When the (110) surface of Ca2Fe7O11 (C2/m) (ending in Ca over FeO, from the bulk band edges) is calculated with HSE06, the ionisation energy is 3.35 eV.
We ran r2SCAN on a (011)-oriented ZrLa2S5 surface (Pnma) (La termination above S, from the bulk band edges) and found that its ionisation energy is 4.40 eV.
When a (100)-oriented WBi2O6 surface (Aea2) (half a plane of O termination above O, Bi, W, Bi, O and 4 O, from the bulk band edges) is calculated with r2SCAN, the ionisation energy is 6.99 eV.
We ran HSE06 on a (100)-oriented cubic perovskite SrCsF3 surface (half a plane of CsF termination above SrF2, from the bulk band edges) and found that its ionisation energy is 8.21 eV.